ordered Al0.25Ga0.75O [C2]; r2SCANh (remark: doubtful: it includes the strain energy of another functional's geometry); mixing energy relative to GaO and AlO in the Immm structure: -29.18 meV per atom